Computed values

In-Ga-O in the amorphous phase (In:Ga at. ratio 3:1), In atom (bonded to 6 O; to 5 O without the defect; 3.68 Å from the defect) at interstitial H (charge -1; as H on metal; nearest metals In at 1.9 Å, In at 1.9 Å, In at 2.4 Å, In at 3.1 Å and In at 3.2 Å) by r²SCAN (remark: such values missed their lab check, which had only other elements; a learned potential made the glass; usually not the lowest form at this charge) -> ¹¹⁵In quadrupolar coupling constant C_Q 131 MHz, quadrupole asymmetry parameter η 0.63